Computed values

At the RPBE ΔSCF on r2SCAN+rVV10 geometries level, a C atom (in C2H5S; bonded to 2 H, C and S) of reacted EtSH (split into C2H5S (on Ta) and H (on Ta)) on bare Ta(110) (coverage 0.81 per nm²) (remark: not checked against measurements; other products may be lower) shows a core-level C 1s binding-energy shift (relative to C bonded to 2 H, C and S in gaseous EtSH, after adding the adsorbate-free surface's work function) of -1.78 eV.